1. HfMoCN (space group P3m1), -1% biaxial strain in the (0001) plane: PET-OMat-S (machine-learned potential) energy relative to the unstrained cell 4.818 meV/atom, mean in-plane stress, positive in tension -6.910 GPa
2. WMoGeSi<sub>3</sub> (space group P4mm), -1% biaxial strain in the (001) plane: MACE-MPA-0 (machine-learned potential) energy relative to the unstrained cell 5.160 meV/atom, mean in-plane stress, positive in tension -6.078 GPa
3. Ga<sub>3</sub>AsP<sub>2</sub>O<sub>12</sub> (space group C2), +1.6% biaxial strain in the (001) plane: r²SCAN energy relative to the unstrained cell 0.883 meV/atom, mean in-plane stress, positive in tension 1.056 GPa
4. Ti2CSi (space group Pmm2), +2.4% biaxial strain in the (001) plane: MACE-MPA-0 (machine-learned potential) energy relative to the unstrained cell 9.555 meV/atom, mean in-plane stress, positive in tension 4.600 GPa
5. Ti<sub>5</sub>Nb (space group Pmmm), +2.4% biaxial strain in the (010) plane, other dimensions held: optB88-vdW (remark: doubtful) energy relative to the unstrained cell 16.03 meV/atom
6. VN (space group P63/mmc), -0.5% biaxial strain in the (0001) plane: GFN1-xTB (tight binding) energy relative to the unstrained cell -0.294 meV/atom, mean in-plane stress, positive in tension -1.678 GPa
7. Ag<sub>5</sub>FCl<sub>4</sub> (space group I4/mmm), +3% biaxial strain in the (100) plane, other dimensions held: GGA-PBEsol energy relative to the unstrained cell 11.78 meV/atom, mean in-plane stress, positive in tension 3.005 GPa
8. LiSbSe<sub>2</sub> (space group I4<sub>1</sub>/amd), -1.5% biaxial strain in the (100) plane: PET-OMat-S+D3(BJ) (machine-learned potential) energy relative to the unstrained cell 4.326 meV/atom, mean in-plane stress, positive in tension -2.191 GPa